A Pb-on-Ga substitution in LaGaAl (space group P6<sub>3</sub>/mmc) (1 in 8) was studied in MS-PBEl, where its density of states within about 0.4 eV of the Fermi level equals 0.541 states/eV per atom.
TaNb3Co4P4 (space group Pm) was studied in r2SCAN, where its density of states within about 0.4 eV of the Fermi level equals 0.672 states/eV per atom and its energy of mixing from TaCoP and NbCoP in the Pnma structure equals -1.313 meV/atom.
Ta<sub>2</sub>Pd<sub>9</sub>Te (space group P4/mmm) was studied in HSE06, where its density of states within about 0.4 eV of the Fermi level equals 0.268 states/eV per atom.
A neutral Bi-on-Pt antisite in Pt<sub>2</sub>SnBi (space group P-6m2) (32-atom cell) was studied in r2SCAN, where its density of states within about 0.4 eV of the Fermi level equals 0.411 states/eV per atom.
Cu7Al (space group Fm-3m) was studied in LDA, where its density of states within about 0.4 eV of the Fermi level equals 0.289 states/eV per atom.
A neutral Fe vacancy (site 1 of 3) in Fe<sub>5</sub>Co<sub>6</sub>Ga (space group Immm) (24-atom cell) was studied in PBEsol, where its density of states within about 0.4 eV of the Fermi level equals 0.650 states/eV per atom, its spin polarisation near the Fermi level equals -30.10 %, its net spin moment of the cell equals 41.45 μB and its largest spin moment on one atom equals 2.732 μB.
TaMnIrRh (space group I-4m2) was studied in OFR2, where its density of states within about 0.4 eV of the Fermi level equals 0.785 states/eV per atom and its largest spin moment on one atom equals 3.001 μB.
A neutral Zn-on-Cu antisite (13-fold site) in TaCu3Zn2 (space group P4/mmm) (24-atom cell) was studied in r2SCAN+SOC, where its density of states within about 0.4 eV of the Fermi level equals 0.367 states/eV per atom.
A neutral Ru interstitial in LaTa2Ru3 (space group P4/mmm) (24-atom cell) was studied in r2SCAN+SOC, where its density of states within about 0.4 eV of the Fermi level equals 0.581 states/eV per atom.
Within HSE06, Ca<sub>2</sub>ScMoO<sub>6</sub> (space group C2/m) is found to have a density of states within about 0.4 eV of the Fermi level of 0.006 states/eV per atom and a largest spin moment on one atom of 0.601 μB.
Within r2SCAN, a neutral Pd vacancy (11-fold site) in Pd3Ni3Ag2Sn4 (space group P2/m) (24-atom cell) is found to have a density of states within about 0.4 eV of the Fermi level of 0.379 states/eV per atom.
TiNb3C2N2 (space group R3m) was studied in r2SCAN+SOC, where its density of states within about 0.4 eV of the Fermi level equals 0.310 states/eV per atom.